Computed values

Task: estimate the rev-vdW-DF2//r2SCAN+rVV10 result for the reaction 1/2 H2(g) → H(surface) on reconstruction of the clean β-phase Si3N4 (0001) face, decorated with 18.7 hydrogen adatoms per nm² (cell area 1.50 nm²) (remark: not checked against measurements; a rebuilt layer, which a real surface needn't reach; its edge-sharing tetrahedra may be unusually reactive).
Answer: average reaction energy from zero to this coverage -0.67 eV and mean energy change of the reaction on going from 12.0 nm⁻² to this coverage 0.24 eV